First-principles data

When N2O(ads) on CO-precovered Ru(0001) with a CO areal density of 7.9 × 10^14 cm⁻² (supercell area of 1.02 nm²) is calculated with rev-vdW-DF2 (remark: this method missed its lab check on clean surfaces), the adsorption energy E_ads (negative = bound) is -0.89 eV.

When Si(OEt)4 adsorbed on 4H-SiC(0001), with one OH on each top Si atom (coverage 0.56 per nm², intact) is calculated with HSE06-D3//r²SCAN+rVV10 (remark: not checked against measurements; an idealized termination), the adsorption energy (negative if bound) is -0.88 eV.

When RuCp2 adsorbed on fluorinated bixbyite Y2O3(111), with 3.1 bridging F per nm² (coverage 0.52 × 10¹⁴ cm⁻², molecular state) is calculated with HSE06-D3//r²SCAN+rVV10 (remark: not checked against measurements), the adsorption energy (negative if bound) is -1.36 eV.

We ran r²SCAN+rVV10 on ethylene glycol adsorbed on α-cristobalite SiO2(101) with 4.9 single silanols per nm² (coverage 0.61 per nm², intact) (remark: this method missed its lab check) and found that its adsorption energy (negative if bound) is -1.07 eV.

When adsorption system of ZrCl4 on hydroxylated TiO2(001) (anatase), 4.7 terminal OH nm^-2 (coverage 0.78 × 10¹⁴ cm⁻², molecular state) is calculated with ωB97M-V//r²SCAN+rVV10 (remark: not checked against measurements; the real surface's reconstruction is left out), the adsorption energy (negative if bound) is -2.03 eV.

We ran ωB97M-V//r²SCAN+rVV10 on iPrOH adsorbed on bare Ge(100), with buckled dimers (p(2×2)) (coverage 0.78 × 10¹⁴ cm⁻², molecular state) (remark: the same calculation in r2SCAN+rVV10 missed its lab check) and found that its adsorption energy (negative if bound) is -1.16 eV.

When RuCp2 adsorbed on β-Si3N4(0001) with 6.0 F and 6.0 NH per nm² (coverage 0.67 × 10¹⁴ cm⁻², molecular state) is calculated with RPA@PBEsol//r²SCAN+rVV10 (remark: not checked against measurements), the adsorption energy (negative if bound) is -0.35 eV.

When BF3 adsorbed on Si(111), with one H on each top Si atom (coverage 0.87 per nm², intact) is calculated with rev-vdW-DF2//r²SCAN+rVV10 (remark: not checked against measurements), the adsorption energy (negative if bound) is -0.14 eV.

We ran RPBE-D3//r²SCAN+rVV10 on atomic O adsorbed on GaN(0001), with H on three in four of the top Ga atoms (areal density of adsorbates: 0.95 nm⁻²) (remark: not checked against measurements; the slab has an unscreened polarization field; at best metastable, as a reacted form is lower in r2SCAN+rVV10; a bond of the surface opens) and found that its adsorption energy (negative if bound) is -1.90 eV and its adsorption energy referenced to half a gas-phase O2 molecule is 1.00 eV.

When Mo(PhEt)2 adsorbed on Mo(110) precovered with 0.6 PhEt per nm² (1.75 nm² cell, PhEt: ethylbenzene) is calculated with rev-vdW-DF2 (remark: this method missed its lab check on clean surfaces), the adsorption energy E_ads (negative = bound) is -1.90 eV and the change in adsorption energy relative to the clean surface (positive = weaker binding) is 0.30 eV.

We ran RPBE//rev-vdW-DF2 on Al(CH3)2Cl adsorbed on Al/Co-terminated CoAl(110) (remark: the same calculation in rev-vdW-DF2 missed its lab check; some starts fell apart, so it may be short-lived) and found that its adsorption energy E_ads (negative = bound) is -0.54 eV and its formation energy taking Al(s), CH4(g), HCl(g) and H2(g) as the reference states is -0.29 eV.

We ran r²SCAN+rVV10//rev-vdW-DF2 on SiClF3 adsorbed on C54-TiSi2(111) with Si termination (remark: the same calculation in rev-vdW-DF2 missed its lab check) and found that its adsorption energy E_ads (negative = bound) is -0.28 eV and its formation energy relative to HF(g), SiH4(g), HCl(g) and H2(g) is -5.25 eV.